First-principles data

NiBe3 [Pm-3m] by r²SCAN => theoretical density 4.24 g/cm^3, energy above the lowest-energy combination of other phases 39 meV atom⁻¹, cohesive energy 4.27 eV atom⁻¹, total density of states (TDOS) at EF 0.30 per eV per atom
BaAlO2(O2) [P-1] by r²SCAN => theoretical density 4.04 g/cm^3, energy above the lowest-energy combination of other phases 49 meV atom⁻¹
Fe2Co [P-3m1] by r²SCAN => theoretical density 8.27 g/cm^3, energy above the lowest-energy combination of other phases 6 meV atom⁻¹, cohesive energy 4.84 eV atom⁻¹, total density of states (TDOS) at EF 0.39 per eV per atom
Hf3S5 [P-1] by r2SCAN+rVV10 => theoretical density 7.02 g/cm^3, energy above the lowest-energy combination of other phases -2 meV atom⁻¹, cohesive energy 6.23 eV atom⁻¹, total density of states (TDOS) at EF 0.32 per eV per atom
RaSnWO6 [Pc] by r²SCAN => theoretical density 7.19 g/cm^3, energy above the lowest-energy combination of other phases 64 meV atom⁻¹, cohesive energy 5.75 eV atom⁻¹
CoBi3 [R32] by r2SCAN+rVV10 => theoretical density 9.91 g/cm^3, energy above the lowest-energy combination of other phases 121 meV atom⁻¹, cohesive energy 3.04 eV atom⁻¹, total density of states (TDOS) at EF 0.44 per eV per atom
Ca2Cu5Co4AuGe4O24 [P2/m] by r²SCAN => theoretical density 6.69 g/cm^3, energy above the lowest-energy combination of other phases 57 meV atom⁻¹, cohesive energy 4.65 eV atom⁻¹
K2NaTiF6 [Immm] by r2SCAN+U => theoretical density 2.99 g/cm^3, energy above the lowest-energy combination of other phases -26 meV atom⁻¹
TcClF3 [P21/c] by r2SCAN+rVV10 => theoretical density 3.74 g/cm^3, cohesive energy 4.15 eV atom⁻¹
Ti4Ru3Cu3 [P2/m] by r²SCAN => theoretical density 8.19 g/cm^3, energy above the lowest-energy combination of other phases 145 meV atom⁻¹, cohesive energy 5.33 eV atom⁻¹, total density of states (TDOS) at EF 0.74 per eV per atom
Li4NiCuN2 [P-3m1] by r²SCAN => theoretical density 3.47 g/cm^3, energy above the lowest-energy combination of other phases 32 meV atom⁻¹, cohesive energy 3.41 eV atom⁻¹, total density of states (TDOS) at EF 0.23 per eV per atom
Ca3NbO5 [P21/c] by r²SCAN => theoretical density 4.12 g/cm^3, energy above the lowest-energy combination of other phases 64 meV atom⁻¹